Crystal, Symmetry, Functional, Result
LaPdGeSi2, "I4mm, tetragonal", r2SCAN meta-GGA, ⟨V_Bader⟩(La) 21.4 Å3; ⟨V_Bader⟩(Pd) 20.6 Å3; ⟨V_Bader⟩(Ge) 19.8 Å3; ⟨V_Bader⟩(Si) 16.8 Å3
YCu3(OH)6Cl3, "P-3m1, trigonal", r2SCAN+U, ⟨V_Bader⟩(Y) 12.5 Å3; ⟨V_Bader⟩(Cu) 10.1 Å3; ⟨V_Bader⟩(O) 12.9 Å3; ⟨V_Bader⟩(H) 2.2 Å3; ⟨V_Bader⟩(Cl) 29.5 Å3
ZrNbAu2Ge4, "P4mm, tetragonal", r2SCAN meta-GGA, ⟨V_Bader⟩(Zr) 14.4 Å3; ⟨V_Bader⟩(Nb) 15.3 Å3; ⟨V_Bader⟩(Au) 18.6 Å3; ⟨V_Bader⟩(Ge) 18.5 Å3
MgAu6Zn5, "Immm, orthorhombic", r2SCAN meta-GGA, ⟨V_Bader⟩(Mg) 5.4 Å3; ⟨V_Bader⟩(Au) 21.2 Å3; ⟨V_Bader⟩(Zn) 11.6 Å3
MnPt3Ge, "P-1, triclinic", r2SCAN meta-GGA, ⟨V_Bader⟩(Mn) 10.5 Å3; ⟨V_Bader⟩(Pt) 18.1 Å3; ⟨V_Bader⟩(Ge) 11.9 Å3
La3CoIn, "P63/mmc, hexagonal", r2SCAN meta-GGA, ⟨V_Bader⟩(La) 26.6 Å3; ⟨V_Bader⟩(Co) 19.5 Å3; ⟨V_Bader⟩(In) 43.1 Å3
K5TlBr6, "C2/m, monoclinic", r2SCAN+rVV10, ⟨V_Bader⟩(K) 21.9 Å3; ⟨V_Bader⟩(Tl) 33.4 Å3; ⟨V_Bader⟩(Br) 46.5 Å3
BaAu2SiS4, "I222, orthorhombic", r2SCAN+rVV10, ⟨V_Bader⟩(Ba) 27.6 Å3; ⟨V_Bader⟩(Au) 25.5 Å3; ⟨V_Bader⟩(Si) 5.9 Å3; ⟨V_Bader⟩(S) 26.8 Å3
Hf2IrGe, "P21/m, monoclinic", r2SCAN meta-GGA, ⟨V_Bader⟩(Hf) 14.0 Å3; ⟨V_Bader⟩(Ir) 25.6 Å3; ⟨V_Bader⟩(Ge) 21.5 Å3
Y3ZrAg2, "P4/mmm, tetragonal", r2SCAN meta-GGA, ⟨V_Bader⟩(Y) 18.4 Å3; ⟨V_Bader⟩(Zr) 35.5 Å3; ⟨V_Bader⟩(Ag) 30.3 Å3
MnAsO4, "Cmmm, orthorhombic", r2SCAN+U, ⟨V_Bader⟩(Mn) 7.8 Å3; ⟨V_Bader⟩(As) 6.0 Å3; ⟨V_Bader⟩(O) 11.7 Å3
Ca3Ti5O12, C2/c, r2SCAN+U, ⟨V_Bader⟩(Ca) 11.6 Å3; ⟨V_Bader⟩(Ti) 8.2 Å3; ⟨V_Bader⟩(O) 14.5 Å3
La2CoAu, "R-3m, rhombohedral", r2SCAN meta-GGA, ⟨V_Bader⟩(La) 23.9 Å3; ⟨V_Bader⟩(Co) 24.1 Å3; ⟨V_Bader⟩(Au) 33.4 Å3
TaNiGe, Pnma, r2SCAN meta-GGA, ⟨V_Bader⟩(Ta) 14.4 Å3; ⟨V_Bader⟩(Ni) 12.2 Å3; ⟨V_Bader⟩(Ge) 15.2 Å3
Zr6CO2N3, C2/m, r2SCAN meta-GGA, ⟨V_Bader⟩(Zr) 12.0 Å3; ⟨V_Bader⟩(C) 14.2 Å3; ⟨V_Bader⟩(O) 12.0 Å3; ⟨V_Bader⟩(N) 12.4 Å3
YCu2Sn, "P63/mmc, hexagonal", r2SCAN meta-GGA, ⟨V_Bader⟩(Y) 15.3 Å3; ⟨V_Bader⟩(Cu) 16.9 Å3; ⟨V_Bader⟩(Sn) 25.1 Å3